Simulation summary

compound; theory; remark; VBO (film relative to the substrate) [eV]; CBO (film relative to the substrate) [eV]
P-4m2 Ga2AsP(100) [zincblende (110)] on P213 RuSi(110); r2SCAN+rVV10 with HSE06 band edges; -; -0.66; 0.40
cubic ZnSe(100) on tetragonal AlGaAs₂(001) [zincblende (100)], fit 4; r2SCAN+rVV10; not checked against measurements; -0.31; 0.10
monoclinic CuNbO₃(110) on cubic TbNiSb(110); r2SCAN+rVV10 with HSE06 band edges; 4f levels left out; -1.75; 0.04
cubic GaP(110) on cubic GaAs(110); r2SCAN+rVV10 with HSE06 band edges; -; -0.59; 0.31
monazite NdPO₄(001) on orthorhombic Ag₃PS₄(100); r2SCAN+rVV10 with HSE06 band edges; 4f levels left out; -2.26; 2.96
tetragonal ZrO₂(001) on tetragonal Sr₂TiO₄(001); r2SCAN+rVV10 with HSE06 band edges; -; -1.56; 0.59
tetragonal AgTcO₄(112) on monoclinic InTaO₄(010); r2SCAN+rVV10 with HSE06 band edges; -; 0.34; -2.51
tetragonal ZrO₂(100) on trigonal SrMg₂As₂(101̄1); r2SCAN+rVV10 with HSE06 band edges; -; -3.71; 0.13